Simulation summary

| Compound | Space group | System | Method | Result |
|---|---|---|---|---|
| AgAl4Ni3 | P-4m2 | uniaxially strained by +1.6% along [001] | DFT-HSE06 | density of states within about 0.2 eV of the Fermi level 0.223 states/eV per atom |
| O6Pt3Tc | Cmmm | - | rev-vdW-DF2 | density of states within about 0.2 eV of the Fermi level 0.483 states/eV per atom |
| LaRuGe3 | I4mm | - | DFT-r2SCAN | density of states within about 0.2 eV of the Fermi level 0.375 states/eV per atom |
| SrNi2O6 | P-31m | on the lattice of SrPt2O6 | TM | density of states within about 0.2 eV of the Fermi level 0.946 states/eV per atom; spin polarisation near the Fermi level -99.68 %; largest spin moment on one atom 0.225 μB |